Formula; Space group; Functional; Result
LaV3O9; C2221; r2SCAN shifted to the HSE06 gap; "refractive index at long wavelengths 1.98; electronic permittivity 3.91; refractive index at 589 nm 2.04; birefringence at long wavelengths 0.114; birefringence at 589 nm 0.123; Abbe number 21"
La6Rh3Au; P21/m; DFT (r2SCAN); states at Fermi level with spin-orbit coupling 0.58 per eV per atom
AgMo3O4(PO4)3; P-1; r2SCAN+U; calculated band gap 1.80 eV
CaAl4Si2O10(OH)2; Cc; DFT (r2SCAN); mean electron effective mass 0.45 m_e